First-principles data

We ran r²SCAN on cubic zirconium oxide sulfide and found that its net magnetization is 0.00 μB/atom.
We ran rev-vdW-DF2 on TlAuTe (Pmma) and found that its crystal density is 9.52 g/cm^3, its energy above the convex hull of competing phases is 1 meV atom⁻¹ and its electronic DOS g(E_F) is 0.08 per eV per atom.